{"formula": "HfW4C5", "sg": "R3m", "xc": "r²SCAN", "bulk modulus [GPa]": 362}